Calculated properties

PbB2O4 (space group Ama2), (010) surface | r2SCAN | specific surface energy: 0.53 J/m2
TiWC2 (space group P63/mmc), (10-12) surface | r2SCAN | specific surface energy: 3.21 J/m2
KTlO2 (space group #166), (10-17) facet | r2SCAN | specific surface energy: 0.56 J/m2
MgZr2Cu2 (space group #127), (210) facet | r2SCAN | specific surface energy: 1.73 J/m2
H2SiCO (space group #83), (410) facet | r²SCAN+rVV10 | specific surface energy: 0.12 J/m2
Pd2Sn3 (space group #194), (0001) facet | r2SCAN | specific surface energy: 0.87 J/m2
YPt2Sn (space group #194), (10-11) facet | r2SCAN | specific surface energy: 1.41 J/m2
ScInAl2O6 (space group #33), (011) facet | r2SCAN | specific surface energy: 1.23 J/m2
Na3Be2ZnP3 (space group #189), (30-32) facet | r2SCAN | specific surface energy: 0.72 J/m2
LaNiSn2 (space group #63), (151) facet, NSP calculation | r2SCAN | specific surface energy: 1.01 J/m2
BaCaH4 (space group P21/m), (100) surface | r2SCAN | specific surface energy: 0.33 J/m2
BAsO3 (space group #147), (01-12) facet | r²SCAN+rVV10 | specific surface energy: 0.19 J/m2
BaPtBi (space group F-43m), (110) surface | r²SCAN+rVV10 | specific surface energy: 0.19 J/m2
YPbSnGe (space group #63), (061) facet | LDA (remark: perhaps lowered by a distortion) | specific surface energy: 0.70 J/m2
AgIn(CO3)2 (space group #148), (10-14) facet | r²SCAN+rVV10 | specific surface energy: 0.67 J/m2
Y4Sb3O (space group #129), (001) facet | r2SCAN | specific surface energy: 0.62 J/m2
HfTaOs2 (space group #225), (111) facet | r²SCAN+rVV10 | specific surface energy: 2.93 J/m2
titanium digermanide (space group #63), (131) facet | r2SCAN | specific surface energy: 1.11 J/m2
Sr32PbGe7N32 (space group #5), (110) facet | r2SCAN (remark: may be polar) | specific surface energy: 0.86 J/m2
Sc5ZrC4 (space group #12), (001) facet | r2SCAN | specific surface energy: 1.42 J/m2
LiAgCl2 (space group #166), (10-14) facet | r2SCAN | specific surface energy: 0.18 J/m2
TiTaN3 (space group Cmcm), (010) surface | PBEsol | specific surface energy: 1.54 J/m2
Zr5Ge2 (space group #15), (11-1) facet | r2SCAN | specific surface energy: 1.75 J/m2
Ba3AgCdS3F3 (space group P-4m2), (113) surface | r2SCAN | specific surface energy: 0.55 J/m2
LaBN2 (space group #167), (0001) facet | r²SCAN+rVV10 | specific surface energy: 1.45 J/m2
zinc sulfide (space group #160), (01-15) facet | r2SCAN (remark: may be polar) | specific surface energy: 1.05 J/m2
AgAu6Sc7O14 (space group #2), (-3122) facet | r2SCAN | specific surface energy: 0.82 J/m2
HfZr2 (space group #191), (21-31) facet | r2SCAN | specific surface energy: 2.09 J/m2
Fe2RuAl2Si3 (space group #2), (010) facet | r2SCAN | specific surface energy: 1.84 J/m2
FeRuGe3 (space group #116), (110) facet | r2SCAN (remark: may be polar) | specific surface energy: 1.48 J/m2
CsCl-type ScIr, (210) facet | r2SCAN | specific surface energy: 2.36 J/m2
Hg2NbVO6 (space group P1), (102) surface | r²SCAN+rVV10 | specific surface energy: 0.95 J/m2